Calculated properties

Ni3Al (#225) | PBEsol (remark: without LO-TO splitting) | highest optical phonon frequency at Γ 333 cm⁻¹
HfW2C3 (P-3m1) | LAK | volume per atom 11.1 Å³ per atom
Y2Ir2In (Immm), -3% biaxial strain in the (100) plane | PET-OMAD-S (machine-learned potential) | volume per atom 20.3 Å³ per atom
PtB (#62), on the lattice of NiB | HISS | calculated electronic band gap 0.00 eV
Li2PbGeSeS3 (#8) | r2SCAN | E_form -0.94 eV per atom
TaNbWCu3 (#6) | PET-OMat-S (machine-learned potential) (remark: without LO-TO splitting) | highest optical phonon frequency at Γ 236 cm⁻¹
Cs4InF5 (I4) | PBEsol | volume per atom 25.0 Å³ per atom
K3ZnF6 (#2), +3% biaxial strain in the (001) plane | r²SCAN+D3(BJ) | volume per atom 16.0 Å³ per atom